Calculated properties

- CsLi2BrCl2 [Cmcm]: r²SCAN+rVV10 nearest neighbours (Li–Cl) 2.27 Å, nearest neighbours (Li–Br) 2.54 Å, nearest neighbours (Cs–Cl) 3.63 Å
- CaB6O10 [P2_1/c]: r2SCAN bulk modulus 70 GPa